formula; symmetry; system; theory; remark; ideal tensile strength σ_ideal at the first Cauchy stress maximum [GPa]
AlP; F-43m; in tension along [100], other stresses relaxed; RPBE; "the same calculation in r2SCAN missed its lab check; in r2SCAN an instability sets in before the peak"; 29.1